PET-OMAD-S (machine-learned potential) predicts that TiCoGa₅ (P4/mmm) (ε_[001] = +2%, uniaxial) has an average volume per atom of 14.9 A^3/atom.

GGA-PBE gives Ga₄C₃ (R3̄m) an E_f of 0.50 eV per atom.

SevenNet-0 (machine-learned potential) gives Ta₂GeSi₃ (C2) an arithmetic mean of the Voigt and Reuss shear moduli of 61.54 GPa and a modulus of elasticity (Hill average) of 163.7 GPa.

GGA-PBEsol predicts that InAl₇N₈ (P4/mmm) ((001) in-plane biaxial strain of +3%) has an average electron effective mass of 0.37 mₑ.

GGA-PBE predicts that In₅S₅Cl (P2₁/m) ((001) in-plane biaxial strain of +2.25%) (remark: doubtful: the k-points may have missed a band edge, or a crossing of bands) has an average electron effective mass of 0.49 mₑ.

PBE+U predicts that SrSc₂TiO₆ (R32) (remark: doubtful) has a directionally averaged hole effective mass (harmonic mean) of 1.638 mₑ.

SevenNet-0 (machine-learned potential) gives Pt₃PdSi₄ (Pm) (ε_[100] = -1%, uniaxial) a strain energy of 0.414 meV per atom and a uniaxial stress (tension positive) of -0.890 GPa.

GGA-PBE gives IrCo (Pm) an average volume per atom of 12.9 A^3/atom.

GGA-PBE predicts that NiCoPd (P3m1) has an electronic DOS in a window of about ±0.2 eV centered on the Fermi energy of 1.262 states/eV per atom, an average v_F of 2.930 10⁵ m/s, a spin polarization near the Fermi level of -72.60 % and a maximum spin magnetic moment on a single atom of 1.857 Bohr magnetons.

GGA-PBEsol predicts that InGaPSb (R3m) (-1% biaxial strain in the (0001) plane) has an average volume per atom of 26.6 A^3/atom.

HSE gives TlAlH4 (I4/mcm) a computed band gap E_g of 0.64 eV.

rev-vdW-DF2 gives Pb₆C₅Ge (P3m1) an E_f of 1.32 eV per atom.